When the band of the O-H stretch of weakly hydrogen-bonded OH bonded to Si (one mode per cell) at the reacting site after the step O-H* + Ru(EtCp)(dmpd) → O-Ru(dmpd)* + EtCpH (dmpd = 2,4-dimethylpentadienyl) on alpha-cristobalite SiO$_{2}$ (101) surface carrying 4.9 × 10¹⁴ single silanols/cm² (1.6 nm² supercell) is calculated with r²SCAN+rVV10 (remark: not checked against measurements; the product may have lower forms), the IR intensity per cell with the field normal to the surface is 220 km/mol.
When the band of the wag of NH2 bonded to Mo (mixed with the torsion of NH2 bonded to Mo; one mode per cell) at the reacting site after the step N-MoF5* + NH3 → N-MoF4(NH2)* + HF (earlier: MoF6 binds at N-H and loses F as HF; one surface proton had also moved) on β-Si3N4(0001) with 6.0 NH2 and 6.0 NH per nm² (1.5 nm² cell) is calculated with r²SCAN+rVV10 (remark: not checked against measurements; the product may have lower forms), the IR intensity per cell with the field normal to the surface is 0.2 km/mol.
When the band of the bend of SiH bonded to Ge and two Si (mixed with the motion of the slab's own bonds; the lower in wavenumber of 2 such; one mode per cell) at the reacting site after the step SiH2* → SiH* + H* (bridging neighbouring atoms of two dimers in one row (Si and Ge)) on otherwise adsorbate-free Si(001)(2×1) (2.4 nm² supercell) is calculated with r²SCAN+rVV10 (remark: not checked against measurements; the product may have lower forms), the IR intensity per cell with the field normal to the surface is 0.0 km/mol.